Relaxed structures from a DFT study of the gas-phase oxidative addition Ru(CO)4 + GeH4 → RuH(GeH3)(CO)4

They can include metastable forms and fragments. Learned potentials proposed many of the starting structures.

A free molecule (4 C, 1 Ge, 4 H, 4 O and 1 Ru atoms, singlet), relaxed in ωB97X-D3(BJ):
14
pbc="F F F"
Ru -0.323 -0.328 -0.398
C 1.372 -0.217 -1.4
O 2.369 -0.126 -1.939
C 0.195 -1.823 0.723
O 0.462 -2.674 1.426
C -1.391 -1.382 -1.654
O -2.038 -1.991 -2.363
C -1.006 1.4 -0.956
O -1.436 2.417 -1.224
Ge 0.677 1.017 1.469
H 2.144 1.419 1.192
H -0.094 2.329 1.719
H 0.681 0.246 2.804
H -1.612 -0.287 0.601

A free molecule (4 C, 1 Ge, 4 H, 4 O and 1 Ru atoms, singlet), relaxed in ωB97X-D3(BJ):
14
pbc="F F F"
Ru -0.117 0.32 -0.505
C 0.765 1.757 0.452
O 1.235 2.599 1.054
C 1.534 -0.585 -1.093
O 2.488 -1.129 -1.387
C -1.315 -1.148 -0.917
O -2.052 -1.992 -1.107
C -0.522 1.365 -2.109
O -0.785 1.984 -3.025
Ge 0.03 -0.829 1.722
H 0.098 0.176 2.888
H -1.188 -1.736 1.989
H 1.281 -1.729 1.847
H -1.452 0.948 0.191
